Crystal	Space group	Case	Theory	Remark	Result	lab value
Sn4PbS5	I4	V_S^{0} defect (next to 1 Pb and 5 Sn), 30-atom cell	DFT-HSE06	doubtful: the cells may differ in a second way, such as a distortion that only some of them made, so their differences needn't come from the stated change	calculated widest gap near the Fermi level 0.422 eV; calculated gap between filled and empty levels 0.422 eV	-
Sr2CoNbO6	Fm-3m	Rb substituting for Sr, 1 in 8	DFT-HSE06	doubtful: the cells may be in different spin or electronic states, so their differences needn't come from the stated change	calculated widest gap near the Fermi level 0.801 eV; calculated gap between filled and empty levels 0.000 eV; net spin moment of the cell 7 μB	-
Cu2MgSiS4	Pmn21	Se_S defect (site 2 of 3), 1 in 16	TASK	-	calculated widest gap near the Fermi level 2.919 eV; calculated gap between filled and empty levels 2.919 eV	undoped Cu2MgSiS4 (orthorhombic, Pmn21): band gap 3.2 eV
Cs3RbHg2Sn2	Pm	K substituting for Rb, 1 in 4	DFT-HSE06	-	calculated widest gap near the Fermi level 0.733 eV; calculated gap between filled and empty levels 0.733 eV	-
CuTi2O5	C2/c	-	DFT-HSE06	-	calculated widest gap near the Fermi level 3.474 eV; calculated gap between filled and empty levels 3.474 eV; largest spin moment on one atom 0.765 μB	-
ordered AlAs0.8Sb0.2	Cm	V_As^{0} defect (site 4 of 4), 50-atom cell	DFT-HSE06	-	calculated widest gap near the Fermi level 0.650 eV; calculated gap between filled and empty levels 0.650 eV; net spin moment of the cell 1 μB; largest spin moment on one atom 0.085 μB	-
mercury(II) cyanamide (HgCN2)	P21/c	-	DFT-HSE06	-	calculated widest gap near the Fermi level 2.956 eV; calculated gap between filled and empty levels 2.956 eV	-
calcium titanate-type magnesium aluminate	-	Sb_Al defect, 1 in 12	DD-RSH-CAM	-	calculated widest gap near the Fermi level 5.489 eV; calculated gap between filled and empty levels 5.489 eV	-